PBE predicts that SmCrO3 (Pnma) has a bulk modulus of 182 GPa. r2SCAN+rVV10 predicts that rock salt thallium monoiodide has a bulk modulus of 19 GPa. In experiments on TlI (Cmcm), the bulk modulus is 17.1 GPa. PBE predicts that LuPt₂Sn (P6₃/mmc, hexagonal) has a bulk modulus of 134 GPa. r2SCAN predicts that CaSn3 (Pm-3m) has a bulk modulus of 50 GPa. r2SCAN gives Ti₂Cd₅Zn₂B₂ (P6̄m2, hexagonal) a bulk modulus of 88 GPa. r2SCAN+rVV10 predicts that BaZn₂As₂ (P3̄m1, trigonal) has a bulk modulus of 60 GPa. PBE gives EuNi₂B₆ (Cmmm, orthorhombic) a bulk modulus of 196 GPa. r2SCAN+rVV10 gives RbAuS₃ (C2/c, monoclinic) a bulk modulus of 18 GPa.